Simulation summary

When Sr4Ag3As4 (P63/mmc) is calculated with DFT (r2SCAN), the ρ is 5.56 g/cm3, the energy relative to the most stable decomposition products is 39 meV/atom, the cohesive energy per atom is 3.43 eV atom⁻¹ and the total density of states (TDOS) at E_F is 0.34 per eV per atom.

When HfAgRbTe₂S (P2₁/m) is calculated with r2SCAN+rVV10, the ρ is 6.38 g/cm3, the energy relative to the most stable decomposition products is -17 meV/atom and the cohesive energy per atom is 4.24 eV atom⁻¹.

We ran DFT (r2SCAN) on Sn₂Nb₄C₃ (P3̄m1) and found that its ρ is 7.51 g/cm3, its cohesive energy per atom is 6.58 eV atom⁻¹ and its total density of states (TDOS) at E_F is 0.388 per eV per atom.

When Sn7Ge24MoTe32 (R3m) is calculated with r2SCAN+rVV10, the ρ is 6.18 g/cm3, the energy relative to the most stable decomposition products is 67 meV/atom, the cohesive energy per atom is 3.31 eV atom⁻¹ and the total density of states (TDOS) at E_F is 0.08 per eV per atom.

We ran r2SCAN+rVV10 on AlAg₅Te₄ (P1) and found that its ρ is 6.81 g/cm3 and its cohesive energy per atom is 3.09 eV atom⁻¹.

When BeZnO₂ (Pna2₁) is calculated with DFT (r2SCAN), the ρ is 4.89 g/cm3, the energy relative to the most stable decomposition products is 27 meV/atom and the cohesive energy per atom is 4.99 eV atom⁻¹.

We ran DFT (r2SCAN) on LiNi2SbTe2 (P63/mmc) and found that its ρ is 6.92 g/cm3, its energy relative to the most stable decomposition products is 75 meV/atom, its cohesive energy per atom is 3.41 eV atom⁻¹ and its total density of states (TDOS) at E_F is 0.37 per eV per atom.

When GeSb₂Se₄ (R3m) is calculated with r2SCAN+D4, the ρ is 5.74 g/cm3 and the energy relative to the most stable decomposition products is 44 meV/atom.

We ran r2SCAN+rVV10 on EuIn23As8Se23Br (Cm) and found that its ρ is 5.32 g/cm3, its energy relative to the most stable decomposition products is 44 meV/atom and its cohesive energy per atom is 3.32 eV atom⁻¹.

When NbCuRb₂Te₄ (C2) is calculated with r2SCAN+rVV10, the ρ is 4.83 g/cm3, the energy relative to the most stable decomposition products is 1 meV/atom and the cohesive energy per atom is 3.60 eV atom⁻¹.

When Zn₃BaS₄ (P3₁21) is calculated with r2SCAN+rVV10, the ρ is 4.29 g/cm3, the energy relative to the most stable decomposition products is 42 meV/atom and the cohesive energy per atom is 3.76 eV atom⁻¹.

We ran r2SCAN+rVV10 on CdNa₂F₄ (Fd3̄m) and found that its ρ is 3.89 g/cm3 and its cohesive energy per atom is 3.72 eV atom⁻¹.

We ran DFT (r2SCAN) on SrBS₂ (C2/m) and found that its ρ is 2.94 g/cm3, its energy relative to the most stable decomposition products is 135 meV/atom and its cohesive energy per atom is 4.84 eV atom⁻¹.

When MgBa₂H₆ (Fm3̄m) is calculated with r2SCAN+rVV10, the ρ is 3.89 g/cm3, the energy relative to the most stable decomposition products is 29 meV/atom and the cohesive energy per atom is 2.82 eV atom⁻¹.

We ran DFT (r2SCAN) on Cu2Cd2O5 (P42/m) and found that its ρ is 6.81 g/cm3, its energy relative to the most stable decomposition products is 139 meV/atom, its cohesive energy per atom is 3.50 eV atom⁻¹ and its total density of states (TDOS) at E_F is 0.28 per eV per atom.

We ran DFT (r2SCAN) on Zn₁₂Ir₁₂B (Cm) and found that its ρ is 15.04 g/cm3, its energy relative to the most stable decomposition products is 68 meV/atom, its cohesive energy per atom is 4.54 eV atom⁻¹ and its total density of states (TDOS) at E_F is 0.37 per eV per atom.